Simulation summary

crystal; symmetry; theory; remark; result
potassium palladium fluoride K3Pd2F12; P-4m2; r2SCAN; -; "decomposition energy per F2 released 0.66 eV per molecule; first-stage gravimetric F2 release capacity 3.4 %"
strontium cobalt fluoride SrCoF6; R-3m; r²SCAN+U; -; "decomposition energy per F2 released 1.42 eV per molecule; first-stage gravimetric F2 release capacity 7.3 %"
alpha-chromium(IV) fluoride; P4_2/mnm; r²SCAN+rVV10; the crystal is unstable; decomposition energy per F2 released 2.18 eV per molecule
lanthanum silver fluoride LaAgF4; P4/mmm; r2SCAN; -; "decomposition energy per F2 released 3.95 eV per molecule; first-stage gravimetric F2 release capacity 1.8 %"